According to MACE-MPA-0 (machine-learned potential), RuNbO4 (space group Cmmm) (+1.6% biaxial strain in the (100) plane) has an average volume per atom of 11.9 Å³/atom. According to r²SCAN, RhRu (space group C2, #5) (+1% biaxial strain parallel to (010), zero out-of-plane strain) has a density of states N(E) averaged over approximately E$_{F}$ ± 0.2 eV of 0.967 states/eV per atom, an E(ε) − E(0) of 5.890 meV atom⁻¹ and an average in-plane stress (tensile positive) of 7.139 GPa. According to MACE-MPA-0 (machine-learned potential), V$_{2}$TiWSi$_{4}$ (space group Pmm2, #25) (remark: doubtful: it relaxed to a cell whose proportions differ from the given one's by over 8%) has a lowest optical phonon frequency at Γ (imaginary shown as negative) of -117.3 cm-1. At the r²SCAN level, ZrHfMg$_{2}$O$_{6}$ (space group P4/mmm, #123) shows an average volume per atom of 13.5 Å³/atom.